Computed values

Compound; Symmetry; Case; Method; Remark; Surface energy [J/m2]
intermetallic CuInSn; R-3m; (11-20) slab, 4.5 Å film; r2SCAN meta-GGA; -; 0.65
η-Sn4Au; Ccce; (001) slab, 6.5 Å film; r2SCAN meta-GGA; -; 0.43
yttrium iron boride (YFeB); P4/nmm; (100) slab, 12.3 Å film; MACE-MPA-0 (machine-learned potential); -; 1.57
Ta2SnO6; C2/m; (010) surface, 3.8 Å film; GGA-PBEsol; -; 0.58
intermetallic PdGaAl; I4mm; (100) slab, 10.0 Å film; GGA-PBEsol; -; 1.21
CdZn4S2Te3; Cm; (010) surface, 4.2 Å film; HISS; doubtful: it includes the strain energy of another functional's geometry; 0.25
η-Mn3N2; I4/mmm; (101) surface, 5.4 Å film; HSE06 hybrid DFT; "not the ground state; doubtful: it includes the strain energy of another functional's geometry"; 2.80
lead selenide (PbSe); P63/mmc; (10-10) slab, 7.3 Å film; DFT-LDA; doubtful: it includes the strain energy of another functional's geometry; 0.37
intermetallic Pt2NiIn4; R-3m; (10-11) slab, 7.2 Å film; BEEF-vdW; doubtful: it includes the strain energy of another functional's geometry; 0.68
intermetallic SrMgZn; P-6m2; (11-20) slab, 7.2 Å film; r2SCAN meta-GGA; -; 0.69
aluminum antimonide (AlSb); P42/mnm; (001) slab, 10.9 Å film; r2SCAN meta-GGA; -; 0.54
Ca3Pd2In3Ge; P-62m; (10-10) surface, 19.7 Å film; HSE06 hybrid DFT; doubtful: it includes the strain energy of another functional's geometry; 0.84